SiH3Cl(ads) → SiH2Cl(ads) + H(ads) on the Mo(111) surface; rev-vdW-DF2 (remark: this method missed its lab check; it probably has a faster way to split); activation energy from the adsorbed reactant: 0.03 eV; transition-state energy relative to the gas-phase reactant: -1.90 eV
CH3C(CH)CHC(CH3)CH2O(ads) → CH3C(C)CHC(CH3)CH2O(ads) + H(ads) on the Ru(10-11) surface; r2SCAN+rVV10//rev-vdW-DF2 (remark: the same calculation in rev-vdW-DF2 missed its lab check); activation energy from the adsorbed reactant: 0.39 eV